At the r2SCAN+D3(BJ) level, Sb2AsS2 (space group C2/m) (at 3 GPa) (remark: doubtful: the gap is so narrow that the bands may be crossed or inverted) shows a calculated smallest valence-to-conduction band gap at the same k-point of 0.317 eV.
At the r²SCAN level, V (vanadium) (space group Pm-3n) shows an average DOS within approximately ±0.2 eV of the Fermi level of 1.110 states/eV per atom and an energy relative to bcc of 39.46 meV/atom.
At the r²SCAN level, Na2MnSnCl6 (space group R3) shows a cell volume per atom of 25.4 Å³/atom.
According to GGA-PBEsol, CsK2Cl3 (space group P-3m1) has a cell volume per atom of 33.8 Å³/atom.